Calculated properties

When a neutral In vacancy (next to 1 As and 3 P) in In3PAs2 [P3m1] (24-atom cell) is calculated with DFT-PBE, the mean outward relaxation of the nearest neighbours around the defect is -0.184 Å and the largest atomic shift in the host crystal is 0.371 Å.

When the neutral Zr vacancy (4-fold site) in tetragonal Zr3GeO8 [#121] (24-atom simulation cell) is calculated with DFT-PBEsol, the mean outward relaxation of the nearest neighbours around the defect is 0.064 Å and the largest atomic shift in the host crystal is 0.260 Å.

We ran DFT-PBEsol on the neutral Ni vacancy in tetragonal Ni2La2Mg [#127] (30-atom simulation cell) and found that its mean outward relaxation of the nearest neighbours around the defect is 0.035 Å and its largest atomic shift in the host crystal is 0.092 Å.

When a neutral S-on-Se antisite (site 3 of 4) in W3MoS4Se4 [P3m1] (36-atom cell) is calculated with PBE+D3(BJ), the mean outward relaxation of the nearest neighbours around the defect is -0.033 Å and the largest atomic shift in the host crystal is 0.034 Å.

When the neutral Mo vacancy in orthorhombic ordered Mo0.5W0.5Si2 [#65] (36-atom simulation cell) is calculated with DFT-PBEsol, the mean outward relaxation of the nearest neighbours around the defect is -0.042 Å and the largest atomic shift in the host crystal is 0.075 Å.

We ran DFT-r2SCAN on a neutral Si-on-Ge antisite in rhombohedral ordered Sn0.25Ge0.125Si0.625 [#160] (32-atom simulation cell) and found that its mean outward relaxation of the nearest neighbours around the defect is -0.034 Å and its largest atomic shift in the host crystal is 0.042 Å.

We ran DFT-PBEsol on a neutral As-on-Ga antisite in trigonal Al2GaPAs2 [#156] (24-atom simulation cell) and found that its mean outward relaxation of the nearest neighbours around the defect is 0.118 Å and its largest atomic shift in the host crystal is 0.118 Å.

We ran DFT-PBEsol on the neutral Se vacancy (site 2 of 2) in monoclinic ordered SnS1.25Se0.75 [#8] (24-atom simulation cell) and found that its mean outward relaxation of the nearest neighbours around the defect is 0.067 Å and its largest atomic shift in the host crystal is 0.534 Å.

When the neutral N vacancy (site 3 of 3) in orthorhombic Sc4YN5 [#71] (30-atom simulation cell) is calculated with DFT-PBE, the mean outward relaxation of the nearest neighbours around the defect is 0.105 Å and the largest atomic shift in the host crystal is 0.116 Å.

We ran DFT-PBEsol on the neutral Ge vacancy (next to 4 Si) in trigonal SnSi2Ge3 [#156] (24-atom simulation cell) and found that its mean outward relaxation of the nearest neighbours around the defect is -0.589 Å and its largest atomic shift in the host crystal is 1.885 Å.

When a neutral Zr vacancy in ZrO2 [P42/nmc] (48-atom cell) is calculated with DFT-PBEsol, the mean outward relaxation of the nearest neighbours around the defect is 0.087 Å and the largest atomic shift in the host crystal is 0.191 Å.

When the neutral Si vacancy (site 7 of 11) in rhombohedral Ge3Si11 [#160] (42-atom simulation cell) is calculated with DFT-PBEsol, the mean outward relaxation of the nearest neighbours around the defect is -0.378 Å and the largest atomic shift in the host crystal is 0.411 Å.

When the neutral C vacancy (site 3 of 3) in rhombohedral Ti2Hf2C3N [#160] (32-atom simulation cell) is calculated with DFT-PBEsol, the mean outward relaxation of the nearest neighbours around the defect is 0.070 Å and the largest atomic shift in the host crystal is 0.082 Å.

When the neutral Y vacancy in cubic YB6 [#221] (28-atom simulation cell) is calculated with DFT-r2SCAN, the mean outward relaxation of the nearest neighbours around the defect is -0.010 Å and the largest atomic shift in the host crystal is 0.013 Å.

We ran DFT-r2SCAN on a neutral N vacancy in BaC2N2S2 [C2/c] (28-atom cell) and found that its mean outward relaxation of the nearest neighbours around the defect is -0.733 Å and its largest atomic shift in the host crystal is 0.756 Å.

We ran DFT-r2SCAN on the neutral As vacancy (next to 1 Ga and 3 In) in CuPt-type In0.5Ga0.5As (28-atom simulation cell) and found that its mean outward relaxation of the nearest neighbours around the defect is -0.238 Å and its largest atomic shift in the host crystal is 0.498 Å.